Computed values

DFT (r2SCAN) run on MnPt7 (space group I4/mmm) finished: lattice parameter a = 5.558 Å, cell length c = 7.851 Å
DFT (r2SCAN) run on orthorhombic Sc4Y3N7 (space group Imm2, orthorhombic), C replacing N (site 3 of 7), 1 in 14 finished: lattice parameter a = 3.311 Å, cell length b = 4.717 Å, cell length c = 23.19 Å, average nearest-neighbor distance at the 6-coordinate dopant site = 2.329 Å, relative change in volume per atom = 0.871 %
DFT (r2SCAN) run on orthorhombic Cu4Ru12Ti15Ta (space group Fmmm, orthorhombic) finished: lattice parameter a = 8.661 Å, cell length b = 12.30 Å, cell length c = 17.36 Å
DFT (r2SCAN) run on tetragonal Nb5As4 (space group I4/m, tetragonal), Ta replacing Nb (12-fold site), 1 in 15 finished: lattice parameter a = 9.894 Å, cell length c = 3.468 Å, average nearest-neighbor distance at the 12-coordinate dopant site = 2.872 Å, relative change in volume per atom = -0.044 %
DFT (r2SCAN) run on tetragonal AlInZnTe4 (space group I-4, tetragonal) finished: lattice parameter a = 6.198 Å, cell length c = 11.99 Å
DFT (PBEsol) run on InAu7Ge2 (space group I4/mmm) finished: lattice parameter a = 4.337 Å, cell length c = 19.72 Å, density = 14.67 g cm⁻³, mean nearest-neighbour (NN) spacing = 2.691 Å, minimum interatomic distance = 2.631 Å
DFT (r2SCAN) run on rhombohedral AgKF6 (space group R-3m, rhombohedral), Au replacing Ag, 1 in 4 finished: lattice parameter a = 7.548 Å, cell length c = 7.159 Å, average nearest-neighbor distance at the 6-coordinate dopant site = 1.919 Å, relative change in volume per atom = 0.503 %
DFT (r2SCAN) run on orthorhombic WMnAl2O8 (space group Cmmm, orthorhombic) finished: lattice parameter a = 6.215 Å, cell length b = 6.473 Å, cell length c = 5.728 Å, density = 6.064 g cm⁻³, mean nearest-neighbour (NN) spacing = 1.884 Å, minimum interatomic distance = 1.854 Å